Benchmark for SmAu2Si2 (I4/mmm)

### Lattice constant c
| source | value | notes |
|---|---|---|
| DFT-PBEsol | 10.11 Å | calculated |
| experiment | 10.17 Å | ThCr2Si2 type, X-ray powder diffraction |

### Lattice constant a
| source | value | notes |
|---|---|---|
| DFT-PBEsol | 4.283 Å | calculated |
| experiment | 4.26 Å | ThCr2Si2 type, X-ray powder diffraction |